Computed values

YGe2 in Cmmm / GGA-PBEsol / volume per atom 20.6 Å^3/atom